DFT results

[harmonic transition-state theory on RPBE//rev-vdW-DF2] reaction Me-amd* → CH3NC(CH3)NCH2* + H* on Ir(111), Me-amd: N,N'-dimethylacetamidinate: log10 k_f(200 °C) in s⁻¹ = 4.4, log10 k_f(300 °C) in s⁻¹ = 5.9, log10 k_f(400 °C) in s⁻¹ = 7.0, log10 of the reverse rate constant in s⁻¹ at 300 °C, per site at unit coverages = 3.9
[harmonic transition-state theory on RPBE//rev-vdW-DF2] *CCH2CH2CCCH2CHC + *O → *CCH2CH2CCCHCHC + *OH on Ru(0001): log10 k_fwd (s⁻¹ per site, unit coverages) at 200 °C = -3.7, log10 k_fwd (s⁻¹ per site, unit coverages) at 300 °C = -0.8, log10 k_fwd (s⁻¹ per site, unit coverages) at 400 °C = 1.2, log10 of the reverse rate constant in s⁻¹ at 300 °C, per site at unit coverages = 3.8